optB86b-vdW run on MgZnSe2 (Cm), neutral O interstitial, 24-atom cell finished: theoretical widest DOS gap near the Fermi level E_F = 1.827 eV, theoretical energy of the lowest unoccupied state relative to the highest occupied state = 1.827 eV
HSE06 run on TlRbS5 (Cm), Cl atom occupying a S lattice site (Cl_S) (site 3 of 3), 1 of 20 replaced (remark: doubtful: a label or description may not fit the structure that was computed) finished: average bond length at the dopant site (2 nearest neighbors) = 2.738 Å
TM run on Pt2Fe, (10-10) surface slab, thickness ≈ 15 Å, Os substituted for the outermost Fe finished: theoretical band gap = 0.0 eV
SOGGA run on Ba6RhSb2 (P31m), neutral C interstitial, 27-atom cell, from the pure elements (remark: doubtful: it includes the strain energy of another functional's geometry) finished: formation energy E_f = 0.7 eV
TASK run on YAlCO (P63mc), neutral C vacancy, 32-atom cell finished: total spin moment per cell = 0.064 μ_B, max. atomic spin moment m_s = 0.022 μ_B
PBEsol run on MgRaPH (P3m1) finished: cell volume per atom = 22 Å³ per atom
PBEsol run on SrAu4Zn6 (P-6m2), Cd substituting for Au (9-fold site), 8.33% Cd finished: electronic DOS in a window of about ±0.4 eV centered on the Fermi energy = 0.366 states/eV per atom
r²SCAN run on YAcNa2Se4 (P2/m), neutral Ac monovacancy (V_Ac), 32 atoms per supercell, pure elements as reference finished: formation energy E_f = 9.3 eV